Calculated properties

MVS predicts that CoPt2Ni [I4/mmm] has a magnetic moment per atom of 0.98 μB/atom.
SCAN+rVV10 gives Cd4FeOSe3Te [P1] a magnetic moment per atom of 0.40 μB/atom.
DFT (r2SCAN) predicts that CrCo3 [Pm-3m] (remark: doubtful: the cells may be in different spin or electronic states, so their differences needn't come from the stated change) has a magnetic moment per atom of 1.16 μB/atom.
DFT-PBEsol gives BaCaMn2O5 [P4/mmm] (remark: not the ground state) a magnetic moment per atom of 0.86 μB/atom.
SCAN+rVV10 predicts that the AlCuFe (100) surface [P4/nmm] (film thickness 7.3 Å) has a magnetic moment per atom of 0.88 μB/atom.
hybrid DFT (HSE06) predicts that the (010) surface of CrPdAs [Pnma] (7.5 Å film) has a magnetic moment per atom of 1.15 μB/atom.
DFT-PBEsol gives the (110) surface of LiMnF4 [P21/c] (8.5 Å film) a magnetic moment per atom of 0.67 μB/atom.
DFT (r2SCAN) gives the Br5ClCs2Ir (100) surface [I4mm] (film thickness 14.7 Å) a magnetic moment per atom of 0.11 μB/atom.
DFT-PBEsol predicts that FePt6V2 [P-62m] (remark: not the ground state) has a magnetic moment per atom of 0.29 μB/atom.
hybrid DFT (HSE06) predicts that the Cs2FeH6Na (11-20) surface [P-3m1] (film thickness 6.2 Å) has a magnetic moment per atom of 0.10 μB/atom.
SOGGA gives the Co3Ni2Pt (001) surface [I4_1/amd] (film thickness 5.3 Å) (remark: doubtful) a magnetic moment per atom of 1.29 μB/atom.
hybrid DFT (HSE06) gives the (110) surface of Co3GaAl2 [P4/mmm] (4.0 Å film) (remark: doubtful) a magnetic moment per atom of 0.81 μB/atom.
DFT (r2SCAN) gives the (100) surface of YMn2B2 [I4/mmm] (6.9 Å film) a magnetic moment per atom of 0.91 μB/atom.
DFT-PBEsol gives a (100)-oriented slab of Co3Ni4Pt2 (roughly 11 angstroms thick, using the ordered phase's crystallographic axes, outermost nickel atoms replaced by copper) a magnetic moment per atom of 0.94 μB/atom.
DFT (r2SCAN) gives the Al3CoSn2Zr3 (10-10) surface [P-62m] (film thickness 12.1 Å) a magnetic moment per atom of 0.08 μB/atom.
HISS gives a sheet of MnS2O6F2 [P-3] (3 layers) a magnetic moment per atom of 0.45 μB/atom.
r²SCAN+D3(BJ)-ATM predicts that the (010) surface of VInF3 [C2/m] (8.0 Å film) has a magnetic moment per atom of 0.50 μB/atom.
DFT (LDA) gives a 2D sheet of BrCrSe [P3m1] (2 monolayers) a magnetic moment per atom of 1.00 μB/atom.
DFT-PBEsol predicts that VCrFe2 [F-43m] has a magnetic moment per atom of 0.74 μB/atom.
MS-B86bl gives a sheet of Cr2PdTe6 [P-31m] (2 layers) a magnetic moment per atom of 0.60 μB/atom.
hybrid DFT (HSE06) gives a (001)-oriented slab of Co2Ni (film thickness ~10 Å, {100}-oriented with respect to the parent cubic axes, Ru in place of the outermost Co) a magnetic moment per atom of 1.61 μB/atom.
hybrid DFT (HSE06) predicts that the Cu2FeInSe4 (100) surface [I-42m] (film thickness 14.1 Å) has a magnetic moment per atom of 0.53 μB/atom.
DFT (LDA) predicts that the Hg2U (11-20) surface [P6/mmm] (film thickness 12.7 Å) has a magnetic moment per atom of 1.01 μB/atom.
DFT-PBEsol predicts that SrLaCoH6 [F-43m] has a magnetic moment per atom of 0.06 μB/atom.